{"formula": "Hf4Pd3Au", "sg": "Pm", "xc": "r²SCAN", "density of states within about 0.2 eV of the Fermi level [states/eV per atom]": 0.796}